Calculated properties

LDA gives a (001) film of Ba2CoN2 (about 13 Å thick (on the ordered crystal's own axes), with O for the outermost N) (remark: doubtful) a work function of 1.63 eV.
PBEsol predicts that a (010) slab of InAlTe$_{3}$ [P2$_{1}$/c] (8.1 Å thick) has an electron affinity of 4.20 eV.
LDA predicts that HfPtCuIn [F-43m] has a density of states within about 0.2 eV of the Fermi level of 0.376 states/eV per atom and a mean Fermi velocity of 4.690 10⁵ m/s.
HSE06 predicts that neutral H in an interstitial position in HfRh$_{6}$Ge$_{3}$P [P$\bar{6}$m2] (33-atom cell, chemical potentials of the pure elements) (remark: doubtful: it includes the strain energy of another functional's geometry) has a formation energy of 0.56 eV.
MACE-MPA-0 (machine-learned potential) predicts that MnFeCoPd$_{8}$ [Cm] has a transverse speed of sound in a polycrystal of 2.389 km/s and an elastic Debye temperature of 325.2 K.
r²SCAN predicts that Re substituting for Zr (4-fold site) in Zr3GeO8 [I-42m] (16.7% Re) has a net spin moment of the cell of 3 μB.
PBEsol gives a neutral Cs-site vacancy (6-fold site) in Cs$_{3}$NaMo$_{2}$O$_{8}$ [P$\bar{3}$m1] (cell size N$_{atoms}$ = 28) a net spin moment of the cell of 1.001 μB and a largest spin moment on one atom of 0.194 μB.
PBEsol+D3(BJ) gives neutral F in an interstitial position in LiBaP [P6$_{3}$/mmc] (cell size N$_{atoms}$ = 24) (remark: doubtful: the moment doesn't fit the electron count, so bands are partly filled on this k-mesh) a net spin moment of the cell of 0.614 μB and a largest spin moment on one atom of 0.090 μB.